Crystal	Space group	Theory	Remark	Result
Cs3MgSn2Cl9	P-3m1	r²SCAN+rVV10	-	hole effective mass m_h* in the (001) plane 2.2 m0; c-axis hole effective mass 0.56 m0
Y3Cu4Zn4	Immm	r2SCAN	-	average volume of yttrium atoms by Bader partitioning 16.0 Å³; average volume of copper atoms by Bader partitioning 19.2 Å³; average volume of zinc atoms by Bader partitioning 17.4 Å³
BaHfSe2S	P4/mmm	r²SCAN+rVV10	-	dE_g/dP -25.5 meV/GPa; theoretical hydrostatic deformation potential of the gap (dE_g/dlnV) 1.88 eV; theoretical dE_g^dir/d ln V 2.58 eV; bulk modulus of elasticity 73.9 GPa
Cu2Ag3Au3	Immm	r2SCAN	-	spectral reflectance R(λ) at 450 nm 53 %; spectral reflectance R(λ) at 550 nm 70 %; spectral reflectance R(λ) at 633 nm 86 %; spectral reflectance R(λ) at 650 nm 89 %
apatite-type Ba5V3O12Cl	-	r²SCAN shifted to the HSE06 gap	-	E_onset (direct absorption, α = 1/μm) 5.69 eV; theoretical optical absorption onset relative to E_g 0.07 eV; E_onset (direct absorption, α = 10/μm) 5.77 eV; 589 nm absorption coefficient due to k-conserving transitions 0.00 per μm; limiting efficiency of a 0.5-micrometre-thick solar cell based on the direct absorption spectrum 0.0 %
HoIr3B2	P6/mmm	r2SCAN	-	total DOS at the Fermi energy calculated with SOC 0.31 per eV per atom
CaBi15Ti12O48	P1	HSE06	-	bandgap calculated with spin–orbit coupling (SOC) 0.89 eV
C12H15ClO3	P21	r²SCAN+rVV10	-	average volume of carbon atoms by Bader partitioning 7.4 Å³; average volume of hydrogen atoms by Bader partitioning 6.0 Å³; average volume of oxygen atoms by Bader partitioning 17.1 Å³; average volume of chlorine atoms by Bader partitioning 29.3 Å³
Mo2Co3Ir3	Pm	r2SCAN	-	average QTAIM charge of Mo 1.00 e; average QTAIM charge of Co 0.11 e; average QTAIM charge of Ir -0.78 e
Ce2PmSm3N6	C2/m	r2SCAN	-	volume 16.2 Å³/atom
Y5Si2Te2	Cmce	r²SCAN+rVV10	-	total DOS at the Fermi energy calculated with SOC 0.61 per eV per atom
CaAgSb	P6_3mc	HSE06	-	theoretical smallest valence-to-conduction band separation at the same k-point 1.14 eV; bandgap calculated with spin–orbit coupling (SOC) 0.35 eV; theoretical spin-orbit-corrected direct band-gap energy 0.93 eV
HfPt9Zn2	P4/mmm	r2SCAN	-	average volume of hafnium atoms by Bader partitioning 11.1 Å³; average volume of platinum atoms by Bader partitioning 16.8 Å³; average volume of zinc atoms by Bader partitioning 9.9 Å³
LaB	Cmcm	r²SCAN+rVV10	metallic, and in good metals electrons carry most of the heat	Pugh's ratio B/G 2.56; speed of sound (longitudinal) 3.70 km s⁻¹; shear wave velocity 1.87 km s⁻¹; Debye sound velocity v_D 2.10 km s⁻¹; Debye temperature 223 K; minimum lattice thermal conductivity κ_min 0.53 W m-1 K-1
Y2NiIr3P4	P-4m2	r2SCAN	-	unscreened free-carrier plasma energy ħω_p 3.90 eV; lowest bare plasma energy over all polarisations 2.77 eV; lowest bulk plasmon energy 20.18 eV; solar absorptance α_s (opaque) 48 %; light transmittance τ_v of a 10 nm layer 38 %; width of the hyperbolic frequency range 0.00 eV
KVAsI6	P312	r²SCAN+U+rVV10 shifted to the HSE06 gap	-	theoretical optical absorption onset relative to E_g 0.10 eV; E_onset (direct absorption, α = 10/μm) 2.80 eV; 589 nm absorption coefficient due to k-conserving transitions 0.00 per μm; limiting efficiency of a 0.5-micrometre-thick solar cell based on the direct absorption spectrum 9.7 %